zinc-blende InP (#216), nitrogen replacing phosphorus
functional: HSE06
d_min(N–In), q = 0: 2.26 Å
off-center displacement of N (charge state 0): 0.00 Å